[LDA] In3GaSe3S (space group No. 156), -2.4% biaxial strain in the (0001) plane: calculated smallest valence-to-conduction band gap at the same k-point = 0.676 eV
[PBE] RbKNb2O6 (space group No. 123), +1.6% uniaxial strain along [001]: calculated smallest valence-to-conduction band gap at the same k-point = 1.497 eV
[HSE06] Sn2Ge2P2IBr, sheet, +1.5% biaxial strain in its plane: calculated smallest valence-to-conduction band gap at the same k-point = 1.492 eV
[PBE] Ag6Cr2O8BrCl (space group P4mm), -3% uniaxial strain along [100], other dimensions held: calculated smallest valence-to-conduction band gap at the same k-point = 1.185 eV
[HSE06@PBE] GeSi2O6 (space group No. 21), +1.6% uniaxial strain along [001]: calculated smallest valence-to-conduction band gap at the same k-point = 6.338 eV
[mBJ] Na4Mg2SeS3 (space group No. 42), +1.5% uniaxial strain along [010]: calculated smallest valence-to-conduction band gap at the same k-point = 4.655 eV
[rev-vdW-DF2] SnCdO2 (space group No. 39): calculated smallest valence-to-conduction band gap at the same k-point = 1.682 eV
[HSE06] GaBNP (space group No. 25), on the lattice of AlBNP: calculated smallest valence-to-conduction band gap at the same k-point = 0.736 eV
[B3LYP] In2AlAs2Sb (space group No. 156), at 1 GPa (remark: doubtful: the run may have ended in a false, metastable or unconverged electronic or spin state): calculated smallest valence-to-conduction band gap at the same k-point = 0.348 eV
[PBE] Bi2O3 (space group P-3m1), at 1.5 GPa: calculated smallest valence-to-conduction band gap at the same k-point = 1.597 eV; vs measured: Bi2O3 (β, tetragonal, P-421c) at ambient pressure: band gap 2.58 eV
[LDA+SOC] Ga5AlAs6 (space group P3m1), -2.4% biaxial strain in the (0001) plane: calculated smallest valence-to-conduction band gap at the same k-point = 0.503 eV
[HSE06@PBE] BaSr2Sn3O9 (space group No. 123), +1.5% biaxial strain in the (001) plane: calculated smallest valence-to-conduction band gap at the same k-point = 3.336 eV
[PBE0] SnSi3 (space group P-4m2), +3% biaxial strain in the (001) plane, other dimensions held: calculated smallest valence-to-conduction band gap at the same k-point = 1.825 eV
[HSE06] ScAgBr4 (space group No. 10): calculated smallest valence-to-conduction band gap at the same k-point = 2.617 eV
[GW (G0W0@PBE)] antifluorite rubidium oxide: calculated smallest valence-to-conduction band gap at the same k-point = 3.366 eV
[GLLB-SC] Y2CdS4 thiospinel, +1.5% biaxial strain in the (001) plane: calculated smallest valence-to-conduction band gap at the same k-point = 2.495 eV